Simulation summary

HSE06 on r2SCAN geometries gives an O atom (bonded to 2 In and 1 Zn; 3.61 Å from the defect) at an O vacancy holding two H (charge 0; as two H on metals; the missing O was bonded to 2 In and 1 Ga; nearest metals Ga at 1.8 Å, In at 2.3 Å, Zn at 2.8 Å, In at 2.9 Å and Zn at 3.5 Å) in amorphous InGaZnO4 (cooled at 270 K/ps) (remark: such values missed their lab check; a learned potential made the glass; includes a lasting rearrangement of the glass) a ¹⁷O NMR quadrupolar coupling parameter C_Q of 4.42 MHz.